At the PET-OMAD-S (machine-learned potential) level, TaMoN2 in P3m1 shows a minimum optical phonon frequency ω_min at the Γ point (imaginary modes negative) of 98.21 cm⁻¹.